{"compound": "W(110) (clean surface)", "system": "reaction [C2H5O]* + HfCp2Me2 → Me* + [C2H5O]Hf(C5H5)2Me (HfCp2Me2 = bis(cyclopentadienyl)dimethylhafnium) at a full inhibitor layer of ethanol (bound by EtOH → C2H5O* + ½ H2; 6.7 per nm²), cell footprint 1.48 nm²", "method": "r2SCAN+rVV10", "remark": "an inhibitor lifts off the surface, over an unknown barrier; includes a rearrangement of the surface", "reacting Hf-O distance at the transition state [Å]": 2.07, "reacting Hf-C distance at the transition state [Å]": 2.75, "reacting C-W distance at the transition state [Å]": 3.07}
{"compound": "bare Cu(111)", "system": "reaction [C2H3O2]* + Hf(MeCp)2Me(OMe) → Me* + [C2H3O2]Hf(MeCp)2(OMe)* (Hf(MeCp)2Me(OMe) = methoxo(methyl)bis(methylcyclopentadienyl)hafnium) at a full inhibitor layer of acetic acid (bound by AcOH → C2H3O2* + ½ H2; 6.7 per nm²), less one molecule per cell,, 1.48 nm² cell", "method": "r2SCAN+rVV10", "remark": "an unconfirmed saddle", "reacting Hf-O distance at the transition state [Å]": 2.36, "reacting Hf-C distance at the transition state [Å]": 2.48, "reacting C-Cu distance at the transition state [Å]": 2.33}
{"compound": "amorphous SiO2 with 4.1×10¹⁴ OH/cm²", "system": "reaction [C2F3O2]* + HfCl4 → Cl* + [C2F3O2]HfCl3 at a full inhibitor layer of CF3COOH (bound by CF3COOH + OH* → C2O2F3* + H2O; 3.4 per nm²), less one molecule per cell,, cell footprint 1.45 nm²", "method": "r2SCAN+rVV10", "remark": "one patch of a glass that a learned potential made; the slab has a lower form", "reacting Hf-O distance at the transition state [Å]": 2.22, "reacting Cl-Si distance at the transition state [Å]": 2.18, "reacting Hf-Cl distance at the transition state [Å]": 2.69, "reacting O-Si distance at the transition state [Å]": 2.16}